* NiN2H6I2 (space group Imm2): r²SCAN+rVV10 calculated smallest direct band-gap energy E_g,dir 1.88 eV
* RbTaWO6 (rubidium tantalum tungsten oxide) (space group Imma): HSE06 calculated smallest direct band-gap energy E_g,dir 4.36 eV; vs expt.: RbTaWO6 (Fd-3m): band gap 3.8 eV (powder)
* TiK2OS2 (space group Cmc21), ISPIN = 1: PBE calculated smallest direct band-gap energy E_g,dir 2.41 eV
* Cs4AgF5 (space group I4): HSE06 calculated smallest direct band-gap energy E_g,dir 4.78 eV
* SnCa4SBr2 (space group Cccm): HSE06 calculated smallest direct band-gap energy E_g,dir 0.69 eV
* post-perovskite PtCaO3: r²SCAN+rVV10 calculated smallest direct band-gap energy E_g,dir 1.77 eV
* Sr2BiOsO6 (space group C2/m): r2SCAN calculated smallest direct band-gap energy E_g,dir 1.36 eV
* KAgF4 (space group I4/mcm): r2SCAN calculated smallest direct band-gap energy E_g,dir 2.28 eV
* SnGeTe2 (space group R-3m): HSE06 calculated smallest direct band-gap energy E_g,dir 0.47 eV
* RbAgSe (rubidium silver selenide) (space group P-6m2): HSE06 calculated smallest direct band-gap energy E_g,dir 1.13 eV
* BeCO3 (space group Pma2): HSE06 calculated smallest direct band-gap energy E_g,dir 8.01 eV
* CrZrF6 (space group P-1): r²SCAN+rVV10 calculated smallest direct band-gap energy E_g,dir 1.15 eV
* CsAlTi2O6 (space group C2/m): r²SCAN+rVV10 calculated smallest direct band-gap energy E_g,dir 3.55 eV
* Tl3VO4 (thallium vanadium oxide) (space group P63mc): HSE06 calculated smallest direct band-gap energy E_g,dir 3.28 eV
* Zn3SeO6 (space group R3): HSE06 calculated smallest direct band-gap energy E_g,dir 2.87 eV
* KLi3U4O12 (potassium lithium uranium oxide) (space group Im-3): r²SCAN+U calculated smallest direct band-gap energy E_g,dir 2.41 eV
* FeCr2O7 (iron chromium oxide) (space group C2): r²SCAN+U calculated smallest direct band-gap energy E_g,dir 0.73 eV
* MgMnTe2 (space group Pna21): r²SCAN+rVV10 calculated smallest direct band-gap energy E_g,dir 2.50 eV
* RbCl2 (rubidium chloride) (space group I4/mmm): HSE06 calculated smallest direct band-gap energy E_g,dir 3.50 eV
* CdI2-type TiCl2 (space group P-3m1): r²SCAN+U+rVV10 calculated smallest direct band-gap energy E_g,dir 2.25 eV
* Ac2HfSe4S (space group Pbam): HSE06 calculated smallest direct band-gap energy E_g,dir 0.80 eV
* Rb2HfBi2 (space group Ibam): r2SCAN calculated smallest direct band-gap energy E_g,dir 0.46 eV
* LiYbAlF6 (lithium ytterbium aluminum fluoride) (space group P-31c): PBE0 calculated smallest direct band-gap energy E_g,dir 3.75 eV, density 4.84 g/cm³, E_compound − E_competing phases -19 meV per atom
* NaCu3Te2 (sodium copper telluride) (space group R-3m): HSE06 calculated smallest direct band-gap energy E_g,dir 1.10 eV